RPBE + harmonic transition-state theory on rescaled rev-vdW-DF2 geometries and vibrations run on carbon outdiffusion at the tantalum (110) surface, 1.6 C/nm², most stable site at 2.15–4.3 Å depth → most stable site at depth ≤ 2.15 Å finished: decimal logarithm of the rate constant k in reciprocal seconds at 200 °C = -7.0, decimal logarithm of the rate constant k in reciprocal seconds at 300 °C = -3.5, decimal logarithm of the rate constant k in reciprocal seconds at 400 °C = -1.0
transition-state theory on rev-vdW-DF2//r2SCAN+rVV10 run on bare Ru(0001), RuO4 adsorbed on a full inhibitor layer of pivalic acid (bound by tBuCOOH → C5H9O2* + ½ H2; 3.8 per nm²), 1.57 nm² cell, gas at 10 Pa (remark: not checked against measurements; its electronic state is in doubt; the inhibitors move aside, over an unknown barrier; with estimated vibrations) finished: lg θ_eq for molecular adsorption at 250 °C, with no reactions considered = 0.0
r2SCAN+rVV10 run on P2O5-SiO2 glass with an atomic ratio Si:P of 8:1 (model composition Si₃₂P₄O₇₄), one HCl molecule, transition state, bottleneck of one cell, ring atoms: 8 Si, 2 P and 10 O, center to nearest atom of unperturbed glass: 2.03 Å, shortest contact: 1.36 Å for H–O (remark: the glass is a bond-switching model; for the intact gas, which may also react with the glass) finished: rigid-host harmonic ω_max of the guest = 1470 cm-1, harmonic wavenumber ν̃ of the 2nd highest guest mode in a rigid glass matrix = 1010 cm-1, 3rd highest harmonic vibrational wavenumber of the guest in the rigid glass = 790 cm-1, harmonic vibrational frequency of the guest's 4th highest mode with the glass atoms frozen = 240 cm-1, harmonic vibrational frequency of the guest's 5th highest mode with the glass atoms frozen = 210 cm-1
transition-state theory on r2SCAN+rVV10 run on single Cu adatom on Cu(100) with 25% of the surface-layer atoms replaced by In (remark: not checked against measurements; the adatom is metastable, as it's lower once it enters or rearranges the surface; the added element's arrangement is assumed; the prefactor is assumed, and may be tenfold off) finished: adatom-surface atom exchange rate per path at 25 °C = 2.1e+08 s⁻¹, adatom-surface atom exchange rate per path at 100 °C = 1.6e+09 s⁻¹, adatom-surface atom exchange rate per path at 250 °C = 1.7e+10 s⁻¹, adatom-surface atom exchange rate per path at 400 °C = 6.4e+10 s⁻¹
rev-vdW-DF2//r2SCAN+rVV10 run on Cl-terminated Si(001)-(2×1) with rebonded SB steps, reaction Si2H6(g) + Cl* → SiH3* + SiH3Cl(g) (exchange with a surface group; the two bonds swap partners) at a surface Si atom that is rebonded to a step, 4.73 nm² slab cell (remark: not checked against measurements) finished: activation barrier relative to the adsorbed state = 2.17 eV, energy of the transition state above the separated reactants = 1.88 eV
ωB97M-V/SMD//B3LYP-D4 with no outer waters run on [Au(OH)(H₂O)] in aqueous solution, singlet state, linear geometry finished: ε_HOMO = -9.553 eV, E_LUMO (possibly a diffuse state) = 0.757 eV, implicit solvation energy = -96.9 kJ mol⁻¹, electric dipole moment = 8.95 D
DFT (LDA) run on vacancy-compensated Pb-doped Pca2₁ Hf₀.₅Zr₀.₅O₂, Pb on 9.38% of cation sites and vacancies on 4.69% of O sites, σ = 0, single SQS configuration, Zr₁₅Hf₁₄Pb₃O₆₁ (remark: not checked against measurements) finished: a-axis lattice parameter = 5.242 Å, b-axis length = 4.989 Å, unit-cell parameter c = 5.078 Å
PBEsol ΔSCF on HSE06 geometries run on SiO₂ on (111) silicon, Si atom (bonded to 4 Si at 2.36 Å; 8.0 Å into the Si from the interface) in a stack (remark: atoms' shifts narrowly missed their lab check; one small model of the interface; the frozen core made Si's shifts 12% too large in test molecules) finished: ΔBE(Si 2p) vs. the mean in the Si interior = 0.00 eV, initial-state component of the Si 2p chemical shift from the mean peak position inside the silicon = 0.00 eV, core-hole screening contribution to the Si 2p shift with respect to the average line inside the elemental silicon = 0.00 eV
B3LYP-D4/C-PCM run on aqueous cleavage of the Si-Cl bond of Si(OSiH3)(OH)2-Cl (a cluster model of SiO2 with leftover Cl) by F⁻, extra explicit waters: 3, etchant: 1 M, mechanism: associative (remark: this method missed its lab check) finished: ΔG at 25 °C from the lower to the upper of the two points defining the ωB97M-V barrier = 38.3 kJ mol⁻¹
PBEsol ΔSCF on r2SCAN geometries run on sapphire (Al₂O₃), P-for-O substitution (P_O), charge -1, atom: Al with 5 O at 1.81 to 2.16 Å and 1 P at 2.09 Å, 2.1 Å from the defect (remark: such values missed their lab check, which had only other elements) finished: Al 2p binding energy shift with respect to the pristine bulk = -1.47 eV
DFT-r2SCAN run on amorphous In-Zn oxide (In:Zn = 1:5), O atom (bonded to 1 In and 3 Zn; 3.98 Å from the defect) at interstitial H (charge -1; as a hydroxyl; nearest metals Zn at 2.4 Å, Zn at 2.4 Å, Zn at 2.6 Å, Zn at 2.8 Å and Zn at 2.9 Å) (remark: such values missed their lab check; a learned potential made the glass; it may ionize in a larger cell; metals trap two of the electrons, and in HSE06 such forms are almost never as stable as charge +1; includes a lasting rearrangement of the glass) finished: NQCC C_Q for ¹⁷O = -1.64 MHz, asymmetry parameter η of the electric field gradient tensor = 0.33
r2SCAN-D4//ωB97X-D3(BJ) run on gaseous SiF(NH2)3, name: triaminofluorosilane (remark: not checked against measurements) finished: IE_v = 8.98 eV, adiabatic ionization energy (AIE) = 8.59 eV